First-principles data

crystal & space group & case & theory & remark & result \\
\hline
CH3NCH2* on Si-terminated TiSi2(021) (C49 phase, cell with a < c < b) & - & - & r2SCAN+rVV10//rev-vdW-DF2 & the same calculation in rev-vdW-DF2 missed its lab check on binding energies & ΔG of adsorption at 200 °C and a pressure of 10 Pa, harmonic adsorbate model -0.49 eV; ΔG of adsorption at 300 °C and a pressure of 10 Pa, harmonic adsorbate model -0.21 eV; ΔG of adsorption at 400 °C and a pressure of 10 Pa, harmonic adsorbate model 0.07 eV \\
gaseous SeH(SMe) & - & name: hydrido(methanethiolato)selenium & binary-encounter-Bethe (BEB) theory on Hartree-Fock orbitals with an ωB97M-V threshold & not checked against measurements & total cross section for ionization by electron impact at 70 eV 11.2 Å²; total cross section for ionization by electron impact at 100 eV 10.5 Å²; total cross section for ionization by electron impact at 200 eV 7.85 Å²; total cross section for ionization by electron impact at 500 eV 4.40 Å²; total cross section for ionization by electron impact at 1000 eV 2.62 Å² \\
corundum (Al2O3) & - & interstitial C atom (C_{i}), charge 0, C1 symmetry, local vibrational mode: the highest of 2, mainly a stretch of O-C & RPBE at r2SCAN's lattice & its lab check passed, but had no case like this & ν_harm 1338 cm⁻¹ \\
neutral Fe atom interacting with a neutral Rb atom in vacuum & - & lowest state found, E(AB) − E(A) − E(B) & scalar-relativistic Hartree-Fock & not checked against measurements & pair potential V(r) at r = 0.25 Å 9904.1 eV; pair potential V(r) at r = 0.3 Å 6564.7 eV; pair potential V(r) at r = 0.35 Å 4374.0 eV; pair potential V(r) at r = 0.4 Å 3000.4 eV; pair potential V(r) at r = 0.45 Å 2144.8 eV; pair potential V(r) at r = 0.5 Å 1581.7 eV \\
bare GaAs(110) & - & surface Ga atom (bonded to 3 As, and to Cl of the adsorbate; 0.2 Å below the adsorbate-free surface's top heavy atom) beside reacted SiCl4 (split into Cl3Si (on As) and Cl (on Ga)), coverage 0.74 per nm² & HSE06 ΔSCF on r2SCAN+rVV10 geometries & its lab check passed, but had no case like this; its calibration, in a metal, may not carry over; other products may be lower & Ga 2p3/2 core-level binding energy (CLBE, from the surface's pre-adsorption vacuum level, aligned to one measured peak) 1122.02 eV \\
elementary step AlHF* → AlH* + F* at the Al/Ni-terminated (110) surface of NiAl & - & - & r2SCAN+rVV10//rev-vdW-DF2 & this method puts whole depositions too far uphill & reaction energy with each species adsorbed separately 0.99 eV \\
ZnO(0001) (wurtzite, hydroxylated, 5.6 bridging OH/nm²) & - & O atom (bonded to Mo) of intact adsorbed MoO2Cl2, adsorption density 0.92 nm⁻² & r2SCAN ΔSCF on r2SCAN+rVV10 geometries & its lab check passed, but had no case like this; the slab has an unscreened polarization field; partly dissociated, with a bond stretched by over 18%; a bond of the surface opens; less sure, as electrons probably drifted into a level that the hole pulls down & final-state component of the O 1s CLS (referenced to the substrate line) -0.06 eV \\
gaseous tris(cyclopentadienyl)scandium (ScCp3) & - & Sc atom (bonded to 15 C), gas phase, single molecule & r2SCAN+rVV10 & - & minimum Sc–C bond length 2.52 Å; longest Sc–C bond length 2.65 Å \\
a-In-Ga-O (cation ratio In:Ga = 1:2) & - & O atom (bonded to 1 In and 2 Ga; 3.71 Å from the defect) at an O vacancy (charge 0; the missing O was bonded to 1 In and 2 Ga; nearest metals Ga at 1.4 Å, Ga at 2.0 Å, In at 2.1 Å, Ga at 3.4 Å and Ga at 3.4 Å) & r²SCAN & not checked against measurements; a learned potential made the glass; with the core hole its sign may differ & initial-state O 1s binding energy relative to the average for oxygen in the defect-free film -0.91 eV; ΔEB(O 1s, initial state) with respect to the same site in the defect-free cell -0.02 eV \\
bare tungsten(110) & - & reaction MoOF4 → MoOF3* + F*, A = 1.13 nm² per cell & rev-vdW-DF2//r2SCAN+rVV10 & not checked against measurements; other bonds change too & reaction energy from the separated reactants to the adsorbed products -4.23 eV \\
amorphous HfO2 with 6.7 OH/nm² & - & reaction HfCl4 → HfCl3* + Cl* at a full inhibitor layer of trimethoxy(phenyl)silane (bound by SiPh(OMe)3 + H* → SiC8H11O2* + CH4O; 2.5 per nm²), A = 1.19 nm² per cell & r2SCAN+rVV10 & an unconfirmed saddle; one patch of a glass that a learned potential made & net Bader charge of the reacting O atom at the TS -1.37 e; net Bader charge of the reacting Cl atom at the TS -0.72 e \\
breaking of the Ta-O bond in a cluster model of Ta2O5, TaO(OH)2-OTaO(OH)2, on reaction with HCl in the aqueous phase & - & 1 M preassembled etchant plus 3 more explicit water molecules, initial binding of the incoming ligand at the metal, not the lowest channel identified & ωB97M-V/C-PCM//B3LYP-D4 & this method missed its lab check; rough, as a constrained structure stands in for a saddle; the metal has fewer neighbors than in many solids, so may react far more easily than its film; the metal may hold too few waters; ωB97M-V's barriers on metals are below measured ones; forms with a further bridge, which can be much lower, were left out & ΔG‡ at 25 °C (maximum rise in G from the reactants or any prior minimum) 44.3 kJ/mol \\
gas-phase dissociative ionization e⁻ + iPrNH2 → CH3CH(CH2)NH2⁺ (rearranged) + H + 2 e⁻ & - & parent molecule: isopropylamine & PBE0-D3(BJ)//ωB97X-D3(BJ) & - & thermodynamic threshold (T = 0 K) 8.93 eV \\
neutral Mg atom interacting with a neutral Cs atom in vacuum & - & lowest-lying electronic state obtained & scalar-relativistic r2SCAN & - & HOMO level at 1.8 Å separation -2.61 eV; HOMO level at 2 Å separation -2.54 eV; HOMO level at 2.2 Å separation -2.38 eV; HOMO level at 2.4 Å separation -2.21 eV; HOMO level at 2.6 Å separation -2.05 eV; HOMO level at 2.8 Å separation -1.92 eV \\
Al3Ti & I4/mmm & (211) surface, outer planes as cut: Al/Ti/Al/Al at depths of 0.0/0.4/0.8/1.3 Å, axes: 3.8 × 3.8 × 8.6 Å & rev-vdW-DF2 & not checked against measurements & work function 4.06 eV \\
GaN & - & Re-on-Ga substitution (Re_{Ga}), net magnetization 0 μB (q = +4), 1 μB (q = +3) & HSE06 & an unsure charge correction; such energies were too low in their lab check & vertical photoluminescence energy for electron capture at charge +4 2.39 eV; Franck-Condon photoionization energy for hole release from charge +4 0.82 eV \\
low-density a-InGaZnO4 model with ρ = 5.53 g·cm⁻³ & - & Zn atom (bonded to 4 O; 3.13 Å from the defect) at an O vacancy (charge +2; the missing O was bonded to 2 In and 2 Zn; nearest metals In at 2.0 Å, Zn at 2.5 Å, In at 2.6 Å, Zn at 3.1 Å and Zn at 3.3 Å) & HSE06 on r2SCAN geometries & such values missed their lab check; a learned potential made the glass; includes a lasting rearrangement of the glass; the sign means little, as η is near 1 & C_Q(⁶⁷Zn) -18.9 MHz \\
Ir4 cluster adsorbed on clean TiC(100) & - & most favorable adsorption geometry found, cluster unreacted with the surface & RPBE & the same calculation in r2SCAN+rVV10 missed its lab check & energy per atom to break the cluster up completely into isolated adatoms on the surface 0.83 eV; single-atom removal energy, referenced to an isolated adatom on the surface 0.91 eV; E/atom above the bulk metal 1.32 eV; per-atom atomization energy of the supported cluster, to free atoms and the bare surface 5.21 eV \\
gas-phase dissociative ionization e⁻ + V(O)Me2 → VMe2 + O⁺ + 2 e⁻ & - & - & B2GP-PLYP-D3(BJ)//ωB97X-D3(BJ) & not checked against measurements & thermodynamic threshold (T = 0 K) 20.48 eV \\
diffusion of the Si self-interstitial along the Σ5 (310)[001] symmetric tilt grain boundary in fluorite NiSi2 & - & - & r²SCAN & not checked against measurements; the defect's lowest form includes an antisite, and might come apart & defect segregation energy with respect to bulk NiSi2 (negative = bound) -3.39 eV \\
the gas-phase dissociation WOF4(OMe2)⁺ (in loosely held pieces) → WOF4 + Me2O⁺ & - & - & ωB97M-V//ωB97X-D3(BJ) & not checked against measurements & dissociation energy (T = 0 K) 0.25 eV \\
bare molybdenum(110) & - & MoCl5 adsorbed on a full inhibitor layer of methanesulfonic acid (bound by MeSO3H → CH3SO3* + ½ H2; 5.9 per nm²), A = 1.54 nm² per cell & r2SCAN+rVV10 & not checked against measurements; the adsorbed precursor is ionized, so this holds only at about one per cell & adsorption energy for molecular (undissociated) adsorption, negative if favorable -1.52 eV \\
AlN & - & As-on-Al substitution (As_{Al}), charge -3, spin 1/2, about C1 symmetry, nucleus: As with 1 N at 2.01 Å and 2 Al at 2.52 to 2.58 Å, part of the defect and with the most spin & DD-PBE0 on HSE06 geometries & this charge is never the stable one & arsenic-75 quadrupolar coupling constant CQ -330 MHz; local spin population from Voronoi analysis 0.457 electrons \\
the Al vacancy on Al/Y-terminated C15 Al2Y(110) & - & ideal cut, lowest-energy termination & PBEsol & the same calculation in r2SCAN missed its lab check on pure metals' adatoms; its lowest form is Y vacancy plus Y on Al's site; this ideal face wouldn't be stable in equilibrium & diffusion barrier Em along [-110] 0.96 eV; Ea of diffusion ∥ [-110], formation energy included, stoichiometric crystal at 300 °C 1.63 eV; height of the saddle point above the unreconstructed defect for motion along [-110] 0.76 eV \\
amorphous SiO2 with an OH coverage of 4.1 nm⁻² & - & etch step (*O)2SiF(OH) + HCl(g) → (*O)SiClF(OH) + *OH (HCl breaking the Si-O back bond), initial bond lengths at one Si site: Si–F 1.59 Å, Si–O 1.59, 1.61, 1.63 Å, cell area 1.45 nm² & ωB97M-V//r2SCAN+rVV10 with a CCSD(T) cluster correction & r2SCAN+rVV10 missed its lab check on barriers; one patch of a glass that a learned potential made; one site of one small amorphous model; the reference surface relaxed to a lower form; the surface is metastable, as it has a lower form & reaction barrier with respect to the adsorbed reactant 1.44 eV; ETS − E_separated reactants 1.03 eV; backward reaction barrier 0.64 eV \\
the aqueous equilibrium [Pb(NO3)(H2O)4]⁺ ⇌ [Pb(NO3)(OH)(H2O)2] + H2O + H⁺ & - & ligand, in any protonation state: nitrate & ωB97M-V/SMD//B3LYP-D4 with no outer waters and a literature proton hydration energy & this method missed its lab check; the method's mean absolute error on like measurements is 4.1 log units & negative base-10 logarithm of the acid dissociation constant at 25 °C 3.7; standard free energy of reaction (ΔG°_r, 25 °C) 20.9 kJ/mol \\
5-coordinated surface site of GaF3 (01-12) & - & ligand transfer F* + Si(CH3)4 → CH3* + SiF(CH3)3, which hands CH3 to a top Ga atom (originally bonded to 5 F), surface area of 2.01 nm² per cell & r2SCAN+rVV10 & - & Bader charge of the reacting F at the TS -0.79 e; Bader charge of the reacting Si at the TS 2.86 e; Bader charge of the reacting C at the TS -0.43 e \\
amorphous In-Ga-Zn-O (In:Ga:Zn = 1:2:1) & - & O vacancy (charge +1; the missing O was bonded to 1 In, 1 Ga and 1 Zn; nearest metals Ga at 1.9 Å, Zn at 2.3 Å, In at 2.5 Å, Ga at 3.2 Å and Zn at 3.2 Å) & LAK on r2SCAN geometries & not checked against measurements; a learned potential made the glass; this form is never the stable one in HSE06 & overall ESR hyperfine broadening from In, Ga and H nuclei (standard deviation σ) 86.5 mT; square root of the second central moment of the full EPR spectrum due to In, Ga and H hyperfine interactions without the nucleus contributing most 22.5 mT; spin-density participation ratio normalised to a cell of about 170 atoms 0.039 \\
a-In-Ga-O (cation ratio In:Ga = 3:1) & - & O atom (bonded to 3 In; to 4 In without the defect; 2.05 Å from the defect) at an O vacancy (charge 0; the missing O was bonded to 4 In; nearest metals In at 1.8 Å, In at 2.2 Å, In at 2.3 Å, In at 2.4 Å and Ga at 3.6 Å) & LAK on r2SCAN geometries & such values missed their lab check; a learned potential made the glass; the sign means little, as η is near 1 & NQCC C_Q for ¹⁷O -3.68 MHz \\
breakup of the free negative ion Bi(NH2)⁻ into separated Bi and NH2⁻ fragments & - & - & ωB97M-V//ωB97X-D3(BJ) & not checked against measurements & dissociation energy (T = 0 K) 2.41 eV \\
carbon-doped oxide (SiCOH) with two CH3 for every three Si (amorphous Si27C18O45H54 model) & - & reaction Si-CH3 + H2 → Si-H + CH4 of one molecule with one Si-CH3 bond, one representative site, d(Si–C) = 1.84 Å, attacked Si bound to 3 O + 1 C, leaving C to 3 H + 1 Si, ∠Si–C–X = 110°, 110°, 111° & r2SCAN+rVV10 & the glass is a bond-switching model; other bonds change too & transition-state ΔZPE with respect to the free molecule and the bare glass 0.13 eV \\
one Cr atom on free-standing monolayer 1H-MoS2 with two neighbouring empty S columns & - & at the transition state for passing through & r2SCAN+rVV10 & - & vertical distance from the sheet midplane 0.34 Å; Bader charge on the Cr atom 0.74 e; Hirshfeld spin moment of Cr 2.09 Bohr magnetons; N↑ − N↓ 2 Bohr magnetons; minimum Cr–Mo distance 2.28 Å; minimum Cr–S distance 2.37 Å \\